SnAl2GeO6 (R3); GGA-PBEsol; heat of formation -2.16 eV atom⁻¹